{"formula": "BaPoO3", "sg": "Imma", "xc": "r2SCAN", "D_calc [g/cm³]": 7.72, "energy relative to competing phases [meV per atom]": -29, "cohesive energy [eV/atom]": 4.50}
{"formula": "Sr₂ScO₃F", "sg": "I4mm, #107", "xc": "r2SCAN", "D_calc [g/cm³]": 4.57, "energy relative to competing phases [meV per atom]": 22, "cohesive energy [eV/atom]": 5.99}
{"formula": "K3In2As3", "sg": "Cmce", "xc": "r2SCAN+rVV10", "D_calc [g/cm³]": 3.85, "energy relative to competing phases [meV per atom]": -8, "cohesive energy [eV/atom]": 2.75}
{"formula": "LiBi(CO3)2", "sg": "P21/m", "xc": "r2SCAN", "D_calc [g/cm³]": 4.96, "energy relative to competing phases [meV per atom]": 42, "cohesive energy [eV/atom]": 5.18}
{"formula": "CdZrO3", "sg": "Pnma", "xc": "r2SCAN+rVV10", "D_calc [g/cm³]": 6.67, "energy relative to competing phases [meV per atom]": 43, "cohesive energy [eV/atom]": 5.93}
{"formula": "CaB2O4", "sg": "Pbcn", "xc": "r2SCAN", "D_calc [g/cm³]": 2.71, "energy relative to competing phases [meV per atom]": 22, "cohesive energy [eV/atom]": 6.60, "experiment": "density = 2.7 g/cm³ (orthorhombic)"}
{"formula": "potassium hexafluorovanadate(V)", "sg": "R3̄, #148", "xc": "r2SCAN+rVV10", "D_calc [g/cm³]": 3.19, "energy relative to competing phases [meV per atom]": -115, "cohesive energy [eV/atom]": 4.52}
{"formula": "NeAs₂", "sg": "P6₃/mmc, #194", "xc": "r2SCAN+D4", "D_calc [g/cm³]": 3.50, "energy relative to competing phases [meV per atom]": 38}
{"formula": "Y₂RhH₂", "sg": "I4/mmm, #139", "xc": "r2SCAN", "D_calc [g/cm³]": 6.25, "energy relative to competing phases [meV per atom]": 47, "cohesive energy [eV/atom]": 4.45, "density of states at the Fermi energy [per eV per atom]": 0.35}
{"formula": "Sc₃Ru₃BAs₂", "sg": "P6̄2m, #189", "xc": "r2SCAN", "D_calc [g/cm³]": 7.43, "energy relative to competing phases [meV per atom]": -37, "cohesive energy [eV/atom]": 5.79, "density of states at the Fermi energy [per eV per atom]": 0.19}
{"formula": "LaBi2O4I", "sg": "P4/mmm", "xc": "r2SCAN+rVV10", "D_calc [g/cm³]": 8.05, "energy relative to competing phases [meV per atom]": -74, "cohesive energy [eV/atom]": 4.88}
{"formula": "CaRuB", "sg": "P4/nmm, #129", "xc": "PBEsol", "D_calc [g/cm³]": 4.05, "density of states at the Fermi energy [per eV per atom]": 0.58}
{"formula": "Rb₅TlS₄", "sg": "P4̄2m, #111", "xc": "r2SCAN", "D_calc [g/cm³]": 3.35, "energy relative to competing phases [meV per atom]": 279, "cohesive energy [eV/atom]": 2.59}
{"formula": "Na₆BaCl₈", "sg": "Fm3̄m, #225", "xc": "r2SCAN+rVV10", "D_calc [g/cm³]": 2.52, "cohesive energy [eV/atom]": 3.53}
{"formula": "CaTh₂As₃", "sg": "Immm, #71", "xc": "r2SCAN", "D_calc [g/cm³]": 7.42, "energy relative to competing phases [meV per atom]": 3, "cohesive energy [eV/atom]": 5.37, "density of states at the Fermi energy [per eV per atom]": 0.35}
{"formula": "Li2WO4·H2O", "sg": "P21", "xc": "PBEsol", "D_calc [g/cm³]": 3.78}
{"formula": "KBC4N4", "sg": "I41/a", "xc": "r2SCAN+rVV10", "D_calc [g/cm³]": 1.55, "energy relative to competing phases [meV per atom]": 424, "cohesive energy [eV/atom]": 5.75, "experiment": "density = 1.479 g/cm³ (tetragonal, calculated from X-ray cell)"}
{"formula": "NaMgSeCl", "sg": "Pmc21", "xc": "r2SCAN", "D_calc [g/cm³]": 2.43, "energy relative to competing phases [meV per atom]": 73, "cohesive energy [eV/atom]": 3.37}
{"formula": "niobium monosulfide", "sg": "I4₁md, #109", "xc": "r2SCAN", "D_calc [g/cm³]": 6.64, "cohesive energy [eV/atom]": 5.77, "density of states at the Fermi energy [per eV per atom]": 0.525}
{"formula": "LaNiSnH₂", "sg": "P6₃/mmc, #194", "xc": "r2SCAN", "D_calc [g/cm³]": 7.14, "energy relative to competing phases [meV per atom]": -25, "cohesive energy [eV/atom]": 3.94, "density of states at the Fermi energy [per eV per atom]": 0.33}
{"formula": "TcRh₅", "sg": "P6̄m2, #187", "xc": "r2SCAN", "D_calc [g/cm³]": 12.28, "energy relative to competing phases [meV per atom]": 62, "cohesive energy [eV/atom]": 5.62, "density of states at the Fermi energy [per eV per atom]": 1.21}
{"formula": "CsGaF₄", "sg": "P4/mmm, #123", "xc": "r2SCAN", "D_calc [g/cm³]": 4.76, "energy relative to competing phases [meV per atom]": -8, "cohesive energy [eV/atom]": 4.20}
{"formula": "zirconium vanadate", "sg": "R3̄, #148", "xc": "r2SCAN", "D_calc [g/cm³]": 2.61, "energy relative to competing phases [meV per atom]": -35, "cohesive energy [eV/atom]": 6.38, "experiment": "ZrV2O7 (cubic, Pa-3): density = 3.0223 g/cm³ (ceramic, 300 K, XRD Rietveld refinement)"}
{"formula": "BaSeS", "sg": "C2, #5", "xc": "r2SCAN+rVV10", "D_calc [g/cm³]": 4.41, "cohesive energy [eV/atom]": 4.31}